Relaxed structures from a DFT study of interstitial O near the interface of Al2SiO5 on GaN(0001)

They can include metastable forms and reference structures, such as a clean host or a free molecule. Learned potentials proposed many of the starting structures, and made any amorphous part.

A periodic cell (Al30Ga75H4N75O77Si15, charge -2), relaxed in r2SCAN:
276
Lattice="11.4785 0 0 -0.4415 11.47 0 0.5053 -0.5656 23.5528" pbc="T T T"
N 3.584 0.911 0.027
N 0.46 1.645 0.043
N 7.234 8.594 0.044
N 0.987 10.127 0.034
N 2.694 3.944 0.084
N 8.073 5.542 0.078
N 10.276 7.836 0.062
N 9.376 10.858 0.079
Ga 8.457 0.719 0.485
Ga 5.384 1.482 0.488
Ga 7.572 3.718 0.533
Ga 3.635 7.525 0.519
Ga 10.682 2.998 0.618
Ga 4.503 4.499 0.583
Ga 1.399 5.27 0.613
Ga 9.885 5.983 0.586
Ga 6.696 6.814 0.623
Ga 5.843 9.823 0.55
Ga 2.813 10.537 0.575
Ga 2.232 2.175 0.678
Ga 0.577 8.321 0.653
Ga 8.932 9.066 0.719
Ga -0.336 11.368 0.711
N 8.469 0.677 2.479
N 5.391 1.434 2.478
N 7.596 3.729 2.512
N 3.611 7.552 2.534
N 5.843 9.871 2.529
N 2.285 2.179 2.611
N 10.687 2.969 2.582
N 4.503 4.486 2.559
N 1.421 5.281 2.578
N 9.826 6.028 2.561
N 6.722 6.8 2.587
N 0.557 8.325 2.592
N 8.944 9.09 2.64
N 2.75 10.607 2.55
N -0.35 11.367 2.635
Ga 6.713 0.178 3.166
Ga 3.638 0.912 3.193
Ga 0.521 1.69 3.248
Ga 8.91 2.458 3.167
Ga 5.831 3.218 3.157
Ga 2.741 3.985 3.193
Ga 11.138 4.755 3.211
Ga 8.049 5.514 3.175
Ga 4.939 6.28 3.167
Ga 1.879 7.05 3.228
Ga 10.271 7.803 3.23
Ga 7.153 8.585 3.204
Ga 4.072 9.33 3.172
Ga 1 10.105 3.239
Ga 9.347 10.887 3.227
N 6.718 0.179 5.132
N 8.923 2.454 5.13
N 5.831 3.223 5.12
N 8.051 5.516 5.138
N 4.938 6.285 5.131
N 4.061 9.346 5.142
N 3.624 0.922 5.157
N 0.532 1.684 5.199
N 2.734 3.981 5.156
N 11.14 4.753 5.163
N 1.861 7.057 5.18
N 10.266 7.822 5.18
N 7.155 8.59 5.16
N 0.982 10.114 5.191
N 9.363 10.881 5.178
Ga 8.482 0.682 5.801
Ga 5.385 1.449 5.781
Ga 2.305 2.2 5.819
Ga 10.684 2.971 5.794
Ga 7.596 3.728 5.765
Ga 4.505 4.501 5.769
Ga 1.427 5.269 5.807
Ga 9.818 6.034 5.79
Ga 6.705 6.79 5.758
Ga 3.633 7.564 5.803
Ga 0.55 8.335 5.845
Ga 8.926 9.089 5.809
Ga 5.819 9.862 5.784
Ga 2.746 10.612 5.835
Ga 11.571 -0.1 5.85
N 5.37 1.459 7.728
N 10.694 2.975 7.742
N 7.599 3.726 7.716
N 4.496 4.502 7.719
N 9.834 6.045 7.736
N 6.699 6.787 7.701
N 3.63 7.565 7.75
N 5.809 9.871 7.731
N 11.563 -0.106 7.819
N 8.497 0.682 7.753
N 2.296 2.198 7.786
N 1.431 5.28 7.755
N 0.56 8.357 7.797
N 8.93 9.083 7.764
N 2.731 10.612 7.802
Ga 6.707 0.194 8.344
Ga 8.049 5.53 8.308
Ga 7.135 8.576 8.344
Ga 3.63 0.917 8.434
Ga 0.515 1.692 8.417
Ga 8.936 2.473 8.39
Ga 5.819 3.245 8.369
Ga 2.745 4.001 8.401
Ga 11.149 4.756 8.38
Ga 4.937 6.277 8.388
Ga 1.875 7.066 8.434
Ga 10.282 7.827 8.424
Ga 4.058 9.33 8.447
Ga 0.981 10.123 8.531
Ga 9.344 10.855 8.454
N 8.072 5.545 10.225
N 6.702 0.229 10.259
N 8.951 2.493 10.346
N 5.816 3.264 10.311
N 11.163 4.755 10.322
N 4.934 6.255 10.329
N 7.101 8.568 10.259
N 3.627 0.913 10.402
N 0.491 1.692 10.372
N 2.735 4.002 10.36
N 1.882 7.071 10.364
N 10.323 7.826 10.372
N 4.053 9.31 10.399
N 9.301 10.838 10.439
N 0.967 10.158 10.545
Ga 2.273 2.207 10.916
Ga 7.597 3.799 10.875
Ga 9.821 6.042 10.879
Ga 6.712 6.778 10.874
Ga 5.833 9.886 10.906
Ga 8.43 0.711 10.96
Ga 5.396 1.464 10.951
Ga 10.701 3.012 11.027
Ga 4.497 4.514 11.04
Ga 1.434 5.302 10.98
Ga 8.866 8.994 11.026
Ga 11.483 -0.065 11.097
Ga 3.65 7.518 11.115
Ga 0.594 8.323 11.153
Ga 2.799 10.59 11.184
H 8.657 8.477 12.435
O 6.809 6.353 12.638
O 5.973 10.402 12.603
O 7.58 3.81 12.723
O 9.756 5.64 12.698
O 8.337 1.075 12.813
O 5.45 1.809 12.805
O 2.215 2.108 12.77
O 11.078 0.418 12.914
O 11.115 3.194 12.919
O 4.171 4.159 12.881
O 1.202 5.481 12.856
O 3.649 7.024 12.872
O 1.109 8.207 12.933
O 3.252 10.47 12.949
Al 7.108 2.239 13.42
Al 11.149 4.896 13.506
Al 0.607 1.803 13.604
Al 3.858 2.24 13.619
Al 8.172 5.406 13.552
Al 2.146 6.786 13.738
Al 9.492 0.152 13.849
O 10.405 8.815 13.974
O 8.108 10.079 13.974
Si 6.423 10.083 14.089
Al 6.323 7.052 14.215
Si 4.31 4.779 14.406
Si 0.455 8.835 14.503
O 1.27 10.249 14.542
Si 2.792 10.831 14.451
O 8.089 7.039 14.561
O 5.875 8.647 14.552
O 3.421 0.935 14.675
O 5.621 5.573 14.814
Al 8.873 8.614 14.771
O 8.76 4.506 14.97
O 7.16 2.397 15.081
O 4.144 3.27 15.102
O 3.023 5.548 15.078
O 6.484 -0.289 15.179
O 11.13 5.488 15.198
O 1.283 7.489 15.156
O 0.76 1.767 15.269
O 9.662 0.711 15.426
O 3.548 10.359 15.886
Si 9.791 4.973 16.054
O 11.237 8.828 16.238
O 8.516 9.154 16.362
Al 11.511 7.002 16.53
Al 5.564 -0.341 16.647
Si 6.78 2.43 16.59
Al 1.075 1.087 16.798
O 5.377 1.572 16.844
Al 3.688 2.49 16.765
Al 2.946 5.132 16.903
O 9.6 6.387 16.9
O 1.969 3.493 16.976
Al 9.494 0.948 17.065
O 10.392 3.881 17.084
O 0.852 10.825 17.055
O 6.814 3.872 17.273
O 2.782 1.13 17.418
O 1.313 5.815 17.391
O 7.848 1.541 17.535
Al 2.625 10.748 17.463
O 4.199 4.011 17.649
Al 0.548 4.165 17.711
O 6.452 10.047 17.741
O 3.681 6.658 17.759
O 6.533 6.704 17.77
Si 0.375 9.351 17.768
Si 8.045 9.578 17.796
O 11.094 1.235 17.914
O 2.09 9.103 18.049
Al 8.307 6.684 18.2
O 0.2 7.703 18.218
O 4.215 10.896 18.259
O 8.83 11.007 18.257
Al 1.987 7.346 18.473
Al 5.692 4.154 18.573
Si 5.134 6.899 18.57
O 8.323 8.352 18.815
O 11.137 10.022 19.072
Al 10.741 0.01 19.225
O 8.847 5.281 19.207
Al 5.4 10.068 19.218
Al 7.548 1.721 19.372
O 11.453 4.168 19.407
O 4.914 8.308 19.369
O 9.157 2.548 19.498
O 6.218 2.834 19.635
Si 9.794 4.071 19.631
O 5.286 5.581 19.605
O 7.106 0.067 19.95
O 2.123 6.941 20.097
O 10.65 0.833 20.895
O 5.347 10.036 21.094
O 1.706 -0.395 21.265
O 1.422 2.531 21.294
O 10.072 3.822 21.304
O 2.342 4.698 21.307
O 9.381 7.265 21.308
O 8.039 9.835 21.346
O 7.639 1.937 21.356
O 4.61 2.574 21.416
Al 0.447 4.215 21.42
O 6.353 7.471 21.357
O 2.927 9.062 21.372
Al 9.424 2.132 21.487
Si 6.235 2.917 21.493
O 6.687 4.465 21.505
Al 5.651 5.858 21.511
O 0.31 6.025 21.501
Si 2.415 6.323 21.526
Al 4.6 8.426 21.47
O 0.212 8.645 21.461
Si 6.761 10.799 21.464
O 4.046 6.674 21.58
Al 0.797 0.968 21.725
Al 7.927 8.116 21.684
Al 3.043 3.17 21.784
Si 10.873 7.303 21.848
Si 1.504 9.582 21.797
H 4.044 0.347 22.559
H 8.546 4.984 22.609
H 9.889 10.217 22.612
N 7.181 -0.355 23.253
N 9.461 1.919 23.413
N 6.31 2.68 23.425
N 2.306 6.5 23.396
N 11.689 4.15 23.475
N 5.477 5.696 23.55
N 4.628 8.729 23.488

A periodic cell (Al30Ga75H4N75O77Si15, charge -1, net moment 1 μB), relaxed in r2SCAN:
276
Lattice="11.4785 0 0 -0.4415 11.47 0 0.5053 -0.5656 23.5528" pbc="T T T"
N 3.576 0.913 0.027
N 0.456 1.646 0.045
N 7.222 8.597 0.043
N 0.975 10.13 0.03
N 2.688 3.949 0.082
N 8.064 5.545 0.079
N 10.266 7.839 0.064
N 9.365 10.86 0.08
Ga 8.446 0.719 0.488
Ga 5.375 1.486 0.49
Ga 7.565 3.723 0.534
Ga 3.623 7.525 0.525
Ga 10.676 2.999 0.619
Ga 4.496 4.503 0.583
Ga 1.393 5.274 0.613
Ga 9.876 5.986 0.589
Ga 6.687 6.817 0.623
Ga 5.83 9.824 0.552
Ga 2.802 10.54 0.575
Ga 2.227 2.18 0.678
Ga 0.567 8.323 0.653
Ga 8.921 9.069 0.719
Ga -0.346 11.37 0.713
N 8.463 0.682 2.481
N 5.387 1.439 2.479
N 7.591 3.736 2.514
N 3.607 7.557 2.539
N 5.837 9.874 2.53
N 2.283 2.185 2.61
N 10.683 2.975 2.582
N 4.5 4.493 2.56
N 1.417 5.287 2.579
N 9.821 6.033 2.564
N 6.716 6.806 2.588
N 0.552 8.329 2.592
N 8.938 9.094 2.642
N 2.746 10.612 2.551
N -0.355 11.372 2.636
Ga 6.706 0.181 3.165
Ga 3.634 0.917 3.19
Ga 0.518 1.697 3.243
Ga 8.906 2.464 3.163
Ga 5.827 3.223 3.156
Ga 2.738 3.992 3.19
Ga 11.134 4.761 3.209
Ga 8.043 5.522 3.176
Ga 4.937 6.286 3.169
Ga 1.875 7.055 3.228
Ga 10.266 7.809 3.229
Ga 7.148 8.59 3.204
Ga 4.069 9.335 3.174
Ga 0.996 10.109 3.236
Ga 9.342 10.892 3.225
N 6.715 0.182 5.134
N 8.922 2.465 5.126
N 5.83 3.229 5.121
N 8.048 5.528 5.145
N 4.942 6.294 5.138
N 4.066 9.353 5.149
N 3.624 0.929 5.156
N 0.533 1.695 5.195
N 2.735 3.99 5.156
N 11.139 4.763 5.165
N 1.861 7.065 5.183
N 10.265 7.83 5.184
N 7.156 8.597 5.164
N 0.985 10.118 5.191
N 9.362 10.889 5.179
Ga 11.575 -0.089 5.834
Ga 8.478 0.694 5.788
Ga 5.385 1.455 5.776
Ga 2.306 2.209 5.811
Ga 10.684 2.98 5.786
Ga 7.595 3.737 5.758
Ga 4.506 4.51 5.765
Ga 1.427 5.276 5.801
Ga 9.817 6.042 5.787
Ga 6.706 6.804 5.767
Ga 3.634 7.57 5.801
Ga 0.55 8.342 5.841
Ga 8.925 9.097 5.806
Ga 5.825 9.866 5.791
Ga 2.749 10.619 5.828
N 8.493 0.7 7.74
N 5.373 1.465 7.727
N 10.696 2.986 7.738
N 7.599 3.738 7.714
N 4.501 4.515 7.72
N 9.835 6.055 7.74
N 6.707 6.811 7.724
N 11.576 -0.092 7.803
N 2.302 2.209 7.783
N 1.434 5.289 7.755
N 3.634 7.572 7.753
N 0.561 8.363 7.804
N 8.937 9.098 7.771
N 5.826 9.871 7.751
N 2.74 10.618 7.8
Ga 6.712 0.204 8.341
Ga 8.051 5.537 8.303
Ga 3.633 0.926 8.423
Ga 0.52 1.705 8.403
Ga 8.937 2.487 8.376
Ga 5.821 3.252 8.359
Ga 2.75 4.011 8.391
Ga 11.153 4.766 8.371
Ga 4.942 6.287 8.388
Ga 1.881 7.072 8.426
Ga 10.28 7.836 8.416
Ga 7.159 8.592 8.377
Ga 4.067 9.336 8.439
Ga 9.353 10.886 8.415
Ga 0.987 10.134 8.511
N 8.073 5.548 10.225
N 6.708 0.237 10.263
N 8.952 2.514 10.338
N 5.816 3.27 10.306
N 11.169 4.765 10.32
N 4.946 6.266 10.337
N 7.156 8.588 10.34
N 3.63 0.921 10.397
N 0.499 1.708 10.364
N 2.741 4.013 10.355
N 1.896 7.075 10.367
N 10.324 7.828 10.393
N 4.072 9.316 10.392
N 9.318 10.904 10.386
N 0.976 10.167 10.536
Ga 8.437 0.739 10.939
Ga 5.398 1.474 10.94
Ga 2.278 2.219 10.904
Ga 7.594 3.802 10.864
Ga 9.819 6.034 10.868
Ga 6.723 6.778 10.873
Ga 5.841 9.904 10.915
Ga 10.703 3.02 11.011
Ga 4.501 4.517 11.033
Ga 1.438 5.304 10.976
Ga 8.924 9.079 11.04
Ga 11.493 -0.044 11.072
Ga 3.664 7.531 11.111
Ga 0.62 8.331 11.11
Ga 2.812 10.6 11.159
O 6.837 6.374 12.643
O 5.937 10.4 12.625
O 7.572 3.806 12.717
O 9.753 5.674 12.704
O 8.32 1.059 12.809
O 5.442 1.803 12.799
O 2.2 2.115 12.759
O 11.066 0.398 12.91
O 11.092 3.195 12.914
O 4.167 4.153 12.877
O 1.203 5.461 12.863
O 3.642 7.055 12.876
O 0.998 8.168 12.945
O 3.233 10.411 12.928
H 10.158 8.626 13.036
Al 7.096 2.234 13.415
Al 11.136 4.893 13.504
Al 8.166 5.383 13.545
Al 0.593 1.803 13.586
Al 3.843 2.223 13.603
Al 9.471 0.146 13.838
Al 2.175 6.722 13.753
O 8.119 9.998 13.928
O 10.337 8.706 14.002
Si 6.413 10.064 14.09
Al 6.297 7.022 14.215
Si 4.315 4.734 14.411
Si 2.79 10.806 14.422
Si 0.521 8.786 14.521
O 1.253 10.226 14.505
O 3.395 0.906 14.634
O 8.067 7.016 14.594
O 5.896 8.626 14.578
O 5.627 5.534 14.805
O 8.781 4.486 14.945
Al 8.75 8.586 14.902
O 7.16 2.379 15.077
O 4.137 3.232 15.098
O 3.031 5.518 15.075
O 6.525 -0.32 15.203
O 11.11 5.535 15.192
O 1.355 7.472 15.166
O 0.728 1.766 15.252
O 9.642 0.623 15.44
O 3.546 10.342 15.856
Si 9.776 4.972 16.055
O 11.208 8.784 16.129
O 8.532 9.222 16.439
Al 11.52 6.95 16.506
Si 6.771 2.418 16.586
Al 5.565 -0.353 16.653
Al 1.048 1.068 16.77
O 5.366 1.555 16.834
Al 3.676 2.476 16.777
Al 2.944 5.117 16.913
O 9.563 6.379 16.901
O 1.968 3.478 16.978
O 0.829 10.794 16.977
Al 9.473 0.921 17.076
O 10.404 3.874 17.052
O 6.802 3.866 17.257
O 2.755 1.103 17.387
O 1.304 5.797 17.386
Al 2.611 10.735 17.427
O 7.835 1.531 17.532
O 4.197 3.998 17.645
Al 0.544 4.142 17.718
Si 0.361 9.346 17.721
O 3.669 6.649 17.75
O 6.522 6.71 17.765
O 6.435 10.043 17.774
O 11.086 1.211 17.9
Si 8.023 9.594 17.883
O 2.069 9.096 18.007
O 0.183 7.707 18.148
Al 8.287 6.669 18.226
O 4.188 10.882 18.239
O 8.796 11.026 18.33
Al 1.98 7.343 18.458
Al 5.692 4.15 18.573
Si 5.122 6.898 18.571
O 8.308 8.336 18.851
O 11.116 10.015 19.013
Al 10.743 0.012 19.242
O 8.835 5.263 19.211
Al 5.357 10.071 19.235
Al 7.541 1.715 19.381
O 11.438 4.158 19.403
O 4.888 8.306 19.361
O 9.156 2.535 19.491
O 6.215 2.833 19.629
Si 9.784 4.057 19.645
O 5.278 5.579 19.596
O 7.056 0.073 19.96
O 2.093 6.939 20.082
O 10.65 0.831 20.9
O 5.319 10.031 21.103
O 1.686 -0.401 21.248
O 1.418 2.531 21.295
O 10.064 3.813 21.31
O 2.327 4.7 21.302
O 9.365 7.262 21.309
O 8.013 9.837 21.334
O 7.635 1.941 21.354
O 4.604 2.579 21.41
Al 0.439 4.213 21.435
O 6.335 7.473 21.355
O 2.906 9.049 21.367
Al 9.418 2.123 21.5
Si 6.229 2.92 21.497
O 6.677 4.469 21.501
Al 5.636 5.859 21.516
O 0.297 6.026 21.5
Si 2.395 6.327 21.518
Al 4.581 8.42 21.485
O 0.191 8.648 21.453
Si 6.734 10.798 21.47
O 4.028 6.67 21.565
Al 0.798 0.969 21.732
Al 7.911 8.118 21.683
Al 3.038 3.176 21.783
Si 1.487 9.579 21.796
Si 10.857 7.303 21.851
H 4.039 0.351 22.559
H 8.537 4.989 22.61
H 9.881 10.22 22.613
N 7.167 -0.354 23.255
N 9.453 1.918 23.419
N 6.303 2.684 23.423
N 2.295 6.504 23.393
N 11.681 4.152 23.477
N 5.466 5.701 23.548
N 4.614 8.728 23.491

A periodic cell (Al30Ga75H4N75O77Si15), relaxed in r2SCAN:
276
Lattice="11.4785 0 0 -0.4415 11.47 0 0.5053 -0.5656 23.5528" pbc="T T T"
N 3.57 0.92 0.03
N 4.955 6.274 0
N 0.968 10.136 0.037
N 0.45 1.653 0.052
N 2.683 3.956 0.085
N 8.059 5.552 0.087
N 10.26 7.846 0.071
N 7.217 8.603 0.056
N 9.359 10.865 0.089
Ga 8.441 0.724 0.49
Ga 5.37 1.492 0.486
Ga 7.56 3.728 0.535
Ga 3.616 7.532 0.523
Ga 10.671 3.007 0.621
Ga 4.491 4.509 0.582
Ga 1.389 5.283 0.613
Ga 9.871 5.994 0.593
Ga 6.68 6.823 0.628
Ga 5.825 9.831 0.555
Ga 2.795 10.548 0.575
Ga 2.222 2.188 0.678
Ga 0.562 8.33 0.656
Ga 8.917 9.075 0.728
Ga -0.352 11.377 0.717
N 8.457 0.687 2.489
N 5.38 1.445 2.481
N 7.585 3.743 2.519
N 3.599 7.563 2.543
N 5.831 9.88 2.539
N 2.276 2.192 2.613
N 10.677 2.982 2.589
N 4.493 4.498 2.563
N 1.41 5.294 2.584
N 9.814 6.042 2.574
N 6.71 6.812 2.599
N 0.543 8.335 2.601
N 2.738 10.618 2.556
N -0.362 11.378 2.646
N 8.931 9.101 2.655
Ga 6.699 0.188 3.163
Ga 3.627 0.924 3.187
Ga 0.512 1.704 3.241
Ga 8.899 2.471 3.162
Ga 5.819 3.229 3.152
Ga 2.731 3.998 3.187
Ga 11.128 4.768 3.209
Ga 8.037 5.527 3.177
Ga 4.927 6.291 3.166
Ga 1.867 7.061 3.228
Ga 10.259 7.816 3.234
Ga 7.141 8.597 3.207
Ga 4.06 9.341 3.171
Ga 0.99 10.115 3.236
Ga 9.335 10.898 3.229
N 6.706 0.189 5.139
N 8.914 2.471 5.132
N 5.821 3.236 5.123
N 4.932 6.299 5.141
N 3.615 0.935 5.159
N 0.525 1.702 5.199
N 2.726 3.996 5.159
N 11.13 4.77 5.172
N 8.041 5.534 5.154
N 1.851 7.072 5.191
N 10.255 7.838 5.202
N 7.149 8.603 5.18
N 4.056 9.358 5.152
N 0.976 10.122 5.199
N 9.354 10.893 5.195
Ga 11.571 -0.081 5.828
Ga 8.467 0.704 5.783
Ga 5.375 1.463 5.772
Ga 2.299 2.216 5.806
Ga 10.676 2.986 5.783
Ga 7.585 3.742 5.755
Ga 4.496 4.514 5.76
Ga 1.42 5.281 5.8
Ga 9.81 6.046 5.788
Ga 6.694 6.804 5.759
Ga 3.625 7.575 5.797
Ga 0.544 8.347 5.843
Ga 8.916 9.104 5.808
Ga 5.811 9.876 5.782
Ga 2.741 10.626 5.825
N 8.482 0.71 7.746
N 5.364 1.471 7.728
N 10.687 2.993 7.742
N 7.589 3.744 7.717
N 4.491 4.518 7.719
N 6.692 6.809 7.727
N 11.572 -0.083 7.809
N 2.295 2.215 7.784
N 1.425 5.295 7.759
N 9.828 6.063 7.757
N 3.623 7.576 7.755
N 0.55 8.368 7.823
N 8.923 9.106 7.816
N 5.808 9.881 7.752
N 2.728 10.624 7.803
Ga 6.698 0.213 8.338
Ga 8.039 5.538 8.3
Ga 7.114 8.588 8.34
Ga 3.624 0.933 8.421
Ga 0.517 1.718 8.399
Ga 8.928 2.499 8.374
Ga 5.81 3.258 8.356
Ga 2.742 4.016 8.389
Ga 11.15 4.767 8.372
Ga 4.923 6.285 8.384
Ga 1.877 7.071 8.43
Ga 10.282 7.83 8.403
Ga 4.049 9.34 8.435
Ga 9.352 10.922 8.386
Ga 0.981 10.143 8.514
N 8.066 5.551 10.226
N 6.699 0.241 10.261
N 8.945 2.514 10.338
N 5.808 3.277 10.307
N 11.158 4.777 10.328
N 4.93 6.267 10.337
N 7.121 8.584 10.346
N 3.622 0.926 10.399
N 0.489 1.715 10.361
N 2.73 4.02 10.354
N 1.878 7.078 10.373
N 4.06 9.313 10.389
N 9.316 10.914 10.418
N 10.289 7.858 10.472
N 0.967 10.173 10.544
Ga 8.887 9.104 10.699
Ga 5.388 1.484 10.942
Ga 2.272 2.228 10.902
Ga 7.583 3.801 10.862
Ga 9.804 6.022 10.875
Ga 6.7 6.756 10.875
Ga 5.806 9.923 10.921
Ga 8.411 0.755 10.953
Ga 10.694 3.023 11.012
Ga 4.486 4.517 11.038
Ga 1.432 5.305 10.992
Ga 11.512 -0.026 11.088
Ga 3.652 7.531 11.121
Ga 0.638 8.348 11.134
Ga 2.809 10.607 11.16
O 6.862 6.39 12.641
O 5.978 10.414 12.62
O 7.587 3.812 12.715
O 9.779 5.749 12.732
O 8.326 1.062 12.815
O 5.447 1.804 12.8
O 2.189 2.13 12.752
O 11.076 0.397 12.913
O 11.074 3.195 12.91
O 4.164 4.143 12.88
O 1.208 5.443 12.878
O 3.656 7.036 12.88
O 1.031 8.133 12.946
O 3.254 10.372 12.914
H 10.333 7.734 13.28
Al 7.1 2.24 13.421
Al 11.138 4.879 13.525
Al 0.595 1.813 13.592
Al 3.837 2.215 13.6
Al 8.171 5.379 13.561
Al 9.482 0.147 13.835
Al 2.199 6.693 13.775
O 8.189 9.953 13.848
O 10.345 8.447 13.941
Si 6.463 10.054 14.077
Al 6.294 7.009 14.219
Si 4.323 4.713 14.418
Si 2.792 10.781 14.402
Si 0.532 8.753 14.518
O 1.247 10.202 14.464
O 3.372 0.883 14.593
O 8.06 6.983 14.613
O 5.927 8.624 14.555
O 5.645 5.507 14.79
O 8.844 4.463 14.918
Al 8.776 8.545 14.89
O 7.179 2.393 15.078
O 4.136 3.212 15.098
O 3.048 5.508 15.083
O 6.592 -0.333 15.196
O 11.134 5.538 15.2
O 1.378 7.464 15.18
O 0.728 1.797 15.257
O 9.652 0.611 15.436
O 3.568 10.338 15.828
Si 9.8 4.964 16.06
O 11.197 8.805 16.09
O 8.519 9.246 16.391
Al 11.527 6.951 16.506
Al 5.601 -0.361 16.638
Si 6.79 2.423 16.589
Al 1.065 1.086 16.768
O 5.386 1.553 16.819
Al 3.7 2.485 16.797
Al 2.952 5.122 16.932
O 9.571 6.376 16.892
O 0.85 10.806 16.936
O 1.985 3.482 17.011
Al 9.49 0.924 17.073
O 10.423 3.871 17.059
O 6.826 3.873 17.255
O 2.776 1.107 17.374
O 1.307 5.803 17.396
Al 2.634 10.742 17.404
O 7.852 1.533 17.531
O 4.227 4.012 17.636
Al 0.555 4.147 17.742
Si 0.379 9.372 17.698
O 3.673 6.657 17.752
O 6.525 6.706 17.762
O 6.449 10.046 17.761
O 11.101 1.218 17.896
Si 8.038 9.598 17.854
O 2.083 9.11 17.985
O 0.191 7.736 18.12
Al 8.291 6.666 18.221
O 4.208 10.884 18.215
O 8.817 11.022 18.311
Al 1.987 7.361 18.455
Al 5.718 4.168 18.573
Si 5.127 6.906 18.573
O 8.335 8.339 18.811
O 11.15 10.041 18.996
Al 10.753 0.021 19.241
O 8.837 5.266 19.207
Al 5.37 10.079 19.229
Al 7.546 1.718 19.383
O 11.437 4.168 19.418
O 4.898 8.316 19.356
O 9.159 2.539 19.496
O 6.221 2.84 19.625
O 5.283 5.588 19.599
Si 9.782 4.063 19.656
O 7.068 0.071 19.953
O 2.084 6.952 20.078
O 10.649 0.835 20.901
O 5.315 10.042 21.1
O 1.685 -0.392 21.256
O 1.414 2.54 21.302
O 10.058 3.82 21.32
O 2.322 4.711 21.303
O 9.359 7.266 21.315
O 8.01 9.836 21.337
O 7.631 1.942 21.355
O 4.602 2.59 21.408
Al 0.436 4.222 21.441
O 6.331 7.481 21.362
O 2.899 9.053 21.373
Al 9.415 2.127 21.504
Si 6.227 2.927 21.496
O 6.675 4.476 21.503
Al 5.631 5.866 21.519
O 0.298 6.038 21.507
Si 2.387 6.338 21.515
Al 4.577 8.431 21.487
O 0.181 8.66 21.458
Si 6.734 10.801 21.469
O 4.021 6.679 21.565
Al 0.795 0.977 21.736
Al 7.907 8.12 21.699
Al 3.036 3.186 21.783
Si 1.481 9.587 21.8
Si 10.851 7.312 21.857
H 4.031 0.356 22.561
H 8.532 4.998 22.619
H 9.876 10.222 22.622
N 7.164 -0.35 23.257
N 9.448 1.924 23.424
N 6.299 2.69 23.426
N 2.291 6.512 23.397
N 11.676 4.161 23.484
N 4.609 8.736 23.496
